Zn3SeTe2 in I-4m2
functional: r²SCAN+rVV10+SOC
GH: 26.19 GPa
Hill-averaged Young's modulus: 68.06 GPa
elastic constant C11: 98.65 GPa
elastic constant C12: 26.46 GPa
elastic constant C13: 45.34 GPa